{"formula": "La4SeS3At4", "sg": "Cm", "xc": "r²SCAN+rVV10+SOC", "remark": "doubtful: it includes the strain energy of another functional's geometry", "mixing enthalpy with respect to R-3m LaSAt and R-3m LaSeAt [meV per atom]": 4.958}